DFT results

* delafossite copper aluminum dioxide in No. 166, -3% biaxial strain in the (11-20) plane, other dimensions held: r2SCAN meta-GGA mean distance to the nearest neighbour 1.819 Å, shortest distance from Cu to its first shell of neighbours 1.809 Å, longest distance from Cu to its first shell of neighbours 1.809 Å
* orthorhombic BaSrMg in No. 74: HSE12s density of states within about 0.2 eV of the Fermi level 1.153 states/eV per atom
* rhombohedral ZnCN2 (zinc carbodiimide) in No. 166, -0.8% biaxial strain in the (11-20) plane: DFT (PBEsol) energy relative to the unstrained cell 1.487 meV/atom, mean in-plane stress, positive in tension -2.381 GPa
* RuTiAl in I4mm: DFT-LDA magnetic moment 0.00 μB per atom
* tetragonal SrPb2SnO in No. 123: MACE-MPA-0 (machine-learned potential) volume 25.9 Å³ per atom
* rhombohedral TiNiSi4 in No. 166: PET-OMat-S (machine-learned potential) lowest optical phonon at the zone centre (negative if imaginary) 158.6 cm⁻¹
* tetragonal CdBeZn2O4 in No. 121: r2SCAN meta-GGA volume 11.1 Å³ per atom
* hexagonal ZrNi2In in No. 194: HSE06 hybrid DFT density of states within about 0.2 eV of the Fermi level 0.502 states/eV per atom